DFT results

| Formula | Case | Method | Remark | Result |
|---|---|---|---|---|
| InGaZnO$_4$ in a low-density amorphous state at 5.53 g/cm³ | Zn atom (with a share of the trapped electrons; neighbours O at 1.94, 2.04 and 2.42 Å; nearest metal Ga at 2.49 Å; 1.68 Å from the defect) at an O vacancy (charge 0; the missing O was bonded to 1 Ga and 2 Zn; nearest metals Zn at 1.7 Å, Ga at 1.9 Å, Zn at 2.5 Å, Zn at 3.3 Å and Ga at 3.8 Å) | r²SCAN ΔSCF | not checked against measurements; a learned potential made the glass; it may ionize in a larger cell | Zn 2p core-level shift (CLS) from the mean Zn binding energy in the pristine film -0.34 eV |
| aqueous-phase hydrolysis by H2O of the Si–N bond of the SiO_xN_y model cluster Si(OSiH$_3$)$_2$(NH$_2$)-NHSiH$_3$ | 3 further explicit waters, in pure water, an alternative to the lowest path found, associative path | PBE0-D3(BJ)/SMD//B3LYP-D4 | this method missed its lab check; ωB97M-V's Si-N barriers are far below those from measured etch rates | ΔG‡(25 °C, largest rise from reactants or any earlier minimum) 77.7 kJ mol⁻¹ |
| the gas-phase dissociative electron attachment e⁻ + WCl3(OH) → WCl2(OH) + Cl⁻ | - | B2GP-PLYP-D3(BJ)//ωB97X-D3(BJ) | not checked against measurements | thermochemical threshold at 0 K 0.32 eV |
| gaseous OsO⁺ | sextet, cation of: osmium monoxide | ωB97X-D3(BJ) | a ground state's spin is unsure | ZPVE 0.060 eV; harm. freq. 969 cm^-1 |
| Mo(OH)* + H* → Mo* + H$_2$O* on Mo$_5$Si$_3$ (110), Si-terminated surface | - | RPBE//rev-vdW-DF2 | probably too high; only an estimate, as no saddle converged; the top lies below the separated reactants or products | ΔE‡ from the separately adsorbed reactants 1.71 eV |
| bilayer of a-HfO$_2$ on top of a-InGa$_3$Zn$_2$O$_8$ | Zn atom (bonded to 3 O at 1.88 to 2.00 Å; 3.6 Å into the amorphous InGa3Zn2O8 from the interface) in a stack | HSE06 ΔSCF | atoms' shifts narrowly missed their lab check; one small model of the interface | Zn 2p chemical shift from the average binding energy in the bulk-like region of the amorphous InGa$_3$Zn$_2$O$_8$ 0.03 eV |
| gaseous HNO3 | name: nitric acid | ωB97M-V//ωB97X-D3(BJ) | not checked against measurements; spin-contaminated | anion vertical detachment energy (anion greatly stretched) 3.03 eV |
| gas-phase dissociative electron attachment e⁻ + GaCl2(NHtBu) → GaCl(NHtBu) + Cl⁻ | - | PBE0-D3(BJ)//ωB97X-D3(BJ) | not checked against measurements | thermochemical threshold at 0 K 0.75 eV |
| GaCl$_3$ on clean Si(100)-p(2×2) with buckled dimers | coverage 0.85 per nm², reacted: split into Ga (on Si) and 3 × Cl (on Si), 3 Ga-Cl bonds opened | HSE06-D3//r²SCAN+rVV10 | the same calculation in r2SCAN+rVV10 missed its lab check; counts from the monomer, though the vapour can be largely dimers; other products may be lower | reactive adsorption energy from the gas (negative if exothermic) -3.99 eV |
| reaction AlH2(N(CH3)3)* → AlH2* + N(CH3)3* on Al-terminated θ-CuAl2(001) | - | optB88-vdW//rev-vdW-DF2 | the same calculation in rev-vdW-DF2 missed its lab check | forward activation barrier from the adsorbed reactant 0.77 eV |
| reaction MoO2(acac)2* + H* → MoO2(acac)* + Hacac* on Mo(110) | Hacac: acetylacetone (enol), acac: acetylacetonate | harmonic transition-state theory on optB88-vdW//rev-vdW-DF2 | the same calculation in rev-vdW-DF2 missed its lab check on barriers; the saddle is only one stage's, and another may be higher; DFT didn't follow the whole path | log10 k$_{fwd}$ (s⁻¹ per site, unit coverages) at 200 °C -5.7; log10 k$_{fwd}$ (s⁻¹ per site, unit coverages) at 300 °C -2.4; log10 k$_{fwd}$ (s⁻¹ per site, unit coverages) at 400 °C -0.1; log10 of the reverse rate coefficient in s⁻¹ per surface site at 300 °C, for unit coverages of the reacting species 0.3 |
| amorphous Al$_2$O$_3$ with 7.2×10¹⁴ OH/cm² | B2H6 adsorbed, 1.11 nm² cell, gas at 10 Pa | transition-state theory on optB88-vdW//r²SCAN+rVV10 | not checked against measurements; includes a surface proton's move; one patch of a glass that a learned potential made; the slab has a lower form | log10 of the equilibrium fractional coverage by the intact molecule at 250 °C, ignoring reactions -6.1 |